Computed values

Within PBEsol, PbClI [F-43m] is found to have a ΔHf of -0.91 eV per atom.
CdGe2SiTe5 [P3m1] (-2.4% biaxial strain parallel to (0001), zero out-of-plane strain) was studied in rev-vdW-DF2, where its theoretical bandgap energy equals 0.00 eV.